Computed values

HSE06 gives a CdGeAs$_{2}$(101)/AgInSe$_{2}$(101) stack, coincidence cell 2 (remark: this method missed its lab check) a valence band offset of CdGeAs$_{2}$ with respect to AgInSe$_{2}$ of 0.91 eV and a conduction band offset of CdGeAs$_{2}$ with respect to AgInSe$_{2}$ of 0.48 eV.
r2SCAN+rVV10 predicts that Pd$_{3}$Te$_{2}$(010) deposited on Pd(100) has a work of separation of 3.11 J/m2, a d$_{min}$ (film–substrate) of 2.64 Å and a contact potential difference Φ(Pd$_{3}$Te$_{2}$) − Φ(Pd) of -0.25 eV.
r2SCAN gives the a-Al$_{2}$O$_{3}$–crystalline Zr$_{3}$W interface, interfacial oxygen 4.5 nm⁻² (remark: a learned potential made the glass; this method failed its lab check) an effective work function of 3.692 eV.
r2SCAN+rVV10 with HSE06 band edges gives a Ti$_{3}$AlC$_{2}$(0001) contact on t-ZrO$_{2}$(001) (remark: this method failed a lab check: a barrier's change between two metals on one substrate) an n-type SBH of 0.63 eV and a p-type SBH of 5.07 eV.
r2SCAN+rVV10 gives SnS$_{2}$(0001) deposited on Tl$_{2}$O(0001) a work of separation of 0.36 J/m2, a d$_{min}$ (film–substrate) of 3.77 Å and a dipole potential step across the interface of 0.36 eV.
r2SCAN+rVV10 gives the K(110)/MgF$_{2}$(100) interface (remark: this method failed its lab check) a work of separation of 0.34 J/m2, a work of adhesion (lesser of the work of separation and twice the metal surface energy) of 0.26 J/m2 and a contact angle θ of 0 °.
r2SCAN+rVV10 predicts that KBr(100) deposited on GaSb(110) has a work of separation of 0.17 J/m2, a d$_{min}$ (film–substrate) of 2.60 Å and a dipole potential step across the interface of -0.98 eV.
r2SCAN+rVV10 predicts that ZnV$_{2}$O$_{6}$(001) deposited on SrMg$_{2}$Bi$_{2}$(0001) has a work of separation of 0.73 J/m2, a d$_{min}$ (film–substrate) of 2.00 Å and a dipole potential step across the interface of 0.78 eV.